crystal  system  method  remark  vacuum work function [eV]
GeSc2Te4  sheet  PBE  -  4.84
Ti$_{2}$Te$_{3}$S  sheet, in-plane strain: -1.5%, biaxial  r²SCAN  doubtful  4.99
MoReS$_{4}$  sheet, uniaxially strained in-plane by -0.5%, normal to a shortest lattice vector  MS2  -  4.60
NbSe2  sheet, +2.4% biaxial strain in its plane  PBEsol  -  5.69
MoTiSe$_{4}$  sheet, fixed HfTiSe$_{4}$ cell  AM05  -  5.18
GeBi$_{2}$Te$_{4}$  sheet, in-plane strain: +4%, biaxial  PBE  doubtful  5.45
CrTe$_{2}$  sheet, uniaxially strained in-plane by +4%, normal to a shortest lattice vector  PBEsol  -  5.11
HfZrTaSe$_{6}$  sheet  PBE  -  4.99
WNbTe4  sheet  r²SCAN  -  4.99
NbOS  sheet, in-plane strain: -2.4%, biaxial  r²SCAN  doubtful  6.05
SnSSe  sheet, fixed WSSe cell  HSEsol  doubtful: this k-mesh is coarse for a metal  5.60
GeIn2S2Te2  sheet, on the lattice of GeBi2S2Te2  PBEsol  doubtful  5.44
ReMoO6  sheet  r²SCAN  doubtful  6.04
VHfS$_{2}$Se$_{2}$  sheet  PBEsol  doubtful  5.41
Sn2TeSSe2  sheet, +1.5% biaxial strain in its plane  PW91  doubtful  5.29
MoSeTe  sheet, in-plane strain: +3%, biaxial  r²SCAN+rVV10  -  4.93